First-principles data

DFT (PBEsol) predicts that Mg3STe2 [P-3m1] has a softest optical mode frequency at q = 0 (negative if unstable) of 67.21 cm⁻¹.
DSH predicts that magnesium mercury sulfide (MgHg2S3) [Cm] has a calculated band-gap energy of 1.94 eV.
hybrid DFT (HSE06) gives V4C2SSe [P-6m2] a density of states within about 0.2 eV of the Fermi energy of 0.144 states/eV per atom, a Hill shear modulus of 80.87 GPa, an E_VRH of 214.5 GPa, a stiffness matrix element C11 of 295.5 GPa, a stiffness matrix element C12 of 207.9 GPa and a stiffness matrix element C13 of 122.7 GPa.
DFT (PBEsol) predicts that intermetallic Ti2Ni3 [C2/m] (remark: without LO-TO splitting) has a maximum zone-center phonon frequency (no LO-TO splitting) of 299 cm⁻¹.
DFT-LDA gives intermetallic MnCo4 [I4/m] (remark: doubtful: it includes the strain energy of another functional's geometry) an enthalpy of formation of 0.03 eV/atom.
BEEF-vdW predicts that zirconium platinum sulfide (ZrPt3S8) [P-3m1] (lattice fixed to that of Hf3ZrS8) has a calculated band-gap energy of 0.99 eV.
r2SCAN+rVV10 gives strontium nickel silicide (SrNiSi2) [R3m] a mean atomic volume of 19.1 Å^3/atom.
r2SCAN+rVV10 predicts that NbV2S6 [R-3] (remark: doubtful; without LO-TO splitting) has a maximum zone-center phonon frequency (no LO-TO splitting) of 376 cm⁻¹.
MACE-MPA-0 (machine-learned potential) gives intermetallic WPtCu [I4mm] a bulk elastic modulus of 225 GPa.
DFT (PBEsol) gives magnesium zinc selenide (Mg5ZnSe6) [Cm] a harmonic mean of the directional hole effective masses of 0.469 m_e, a Hill shear modulus of 15.97 GPa, an E_VRH of 43.27 GPa, a maximum zone-centre vibrational frequency of the computational cell of 316.7 cm⁻¹, a mixing energy relative to MgSe and ZnSe in the R3m structure of 8.743 meV/atom and a polycrystalline Poisson's ratio ν (Hill average) of 0.355.
PET-OMAD-S (machine-learned potential) predicts that intermetallic Hf3Rh6Zn2Ga [Immm] (P = 10 GPa) (remark: without LO-TO splitting) has a maximum zone-center phonon frequency (no LO-TO splitting) of 225 cm⁻¹.
MACE-MPA-0 (machine-learned potential) gives Sr2AuO2Cl [R-3m] a Hill shear modulus of 12.02 GPa, an E_VRH of 33.18 GPa, a stiffness matrix element C11 of 71.87 GPa, a stiffness matrix element C12 of 39.07 GPa, a stiffness matrix element C13 of 29.36 GPa and a stiffness matrix element C33 of 74.34 GPa.
hybrid DFT (HSE06) gives SrBi2O4 [R-3m] a calculated minimum direct band gap of 3.632 eV.
DFT (r2SCAN) gives Cr3Si-type Mo3Sn (under biaxial strain of +1.6% in the (110) plane, other dimensions fixed) a ⟨dNN⟩ of 2.643 Å, a shortest Sn–neighbor distance in the first coordination shell of 2.858 Å and a longest center-to-vertex distance in the Sn coordination polyhedron of 2.888 Å.
hybrid DFT (HSE06) predicts that ordered Pd4Te0.5S0.5 [P-4] has a mean atomic volume of 15.9 Å^3/atom.
HSEsol gives thallium bismuth telluride (Tl3BiTe4) [I4/mmm] a softest optical mode frequency at q = 0 (negative if unstable) of 21.83 cm⁻¹.
DFT (PBEsol) predicts that Zr2TiNbGe2 [P-4m2] has an enthalpy of formation of -0.79 eV/atom.
DFT (r2SCAN) predicts that zinc lead tin telluride (ZnPb3Sn2Te6) [C2/m] (remark: doubtful) has a harmonic mean of the directional hole effective masses of 0.108 m_e.
SG4 predicts that cubic barium zirconate (+1.5% shear, axes [110] and [001]) has a softest optical mode frequency at q = 0 (negative if unstable) of 82.96 cm⁻¹, a relative permittivity εr (electronic contribution, averaged over directions) of 4.939 and a static refractive index n(0) averaged over directions of 2.223. Experiment gives unstrained BaZrO3 (Pm-3m) an electronic permittivity of 4.
hybrid DFT (HSE06) predicts that BaAgSeF [P4/nmm] has a ρ of 6.311 g/cc, a ⟨dNN⟩ of 2.712 Å, a lattice constant a of 4.359 Å, a unit-cell parameter c of 9.504 Å and an average Ag-site bond length (4 nearest neighbors) of 2.773 Å.
DFT-LDA predicts that niobium tantalum vanadium carbide (Nb2TaVC4) [R-3m] has a density of states within about 0.2 eV of the Fermi energy of 0.425 states/eV per atom.
DFT (PBEsol) gives intermetallic CoNiCu8 [P2/m] a softest optical mode frequency at q = 0 (negative if unstable) of 71.80 cm⁻¹.
DFT (r2SCAN) gives CdSnAsSb [R3m] (+3% uniaxial deformation along [0001]) (remark: without LO-TO splitting) a maximum zone-center phonon frequency (no LO-TO splitting) of 221 cm⁻¹.
optB88-vdW gives Ba2Ag2SeTeF2 [P4mm] (biaxially strained by -1.5% in the (100) plane) a strain energy per atom of 2.985 meV/atom and an average in-plane stress (σxx + σyy)/2 (tensile > 0) of -1.359 GPa.
BLYP gives intermetallic Ca2Ag [I4/mmm] a bulk elastic modulus of 30 GPa.
HISS predicts that Zn3GaAlS6 [R3m] has a mean atomic volume of 19.2 Å^3/atom.
DFT (PBEsol) gives intermetallic Gd2MnFe2 [Immm] (P = 2.5 GPa) a magnetic moment per atom of 2.62 μB/atom.
GFN1-xTB (tight binding) gives beryllium copper bromide (BeCu2Br4) [I-42m] a bulk elastic modulus of 26 GPa.
hybrid DFT (HSE06) predicts that Be2Zn3SSe4 [R3m] (P = 4 GPa) has a mean atomic volume of 19.1 Å^3/atom.
MS2 gives lithium tantalum ruthenium germanide (LiTaRuGe) [F-43m] (lattice fixed to that of LiTaRuSi) a calculated minimum direct band gap of 1.711 eV.
DFT (r2SCAN) predicts that Ga4Al2P5Sb [P3m1] (on the lattice of Ga4Al2As5Sb) has a ⟨dNN⟩ of 2.462 Å and an average P-site bond length (4 nearest neighbors) of 2.465 Å.
HSE06+BSE gives titanium dioxide(B) [C2/m] (+0.75% shear, axes [001] and [010]) a lowest direct exciton binding energy of 0.536 eV, an EX (lowest bright state) of 4.031 eV and a real part of the complex refractive index at 589 nm with excitonic effects of 2.455. Experimentally, unstrained TiO2 (anatase, I41/amd) has a refractive index of 2.52 (mean index). Experimentally, unstrained TiO2 (rutile, P42/mnm) has an exciton binding energy of 4 meV (1.6 K, approximate, 1s exciton peak below main edge, wavelength-modulated optical absorption).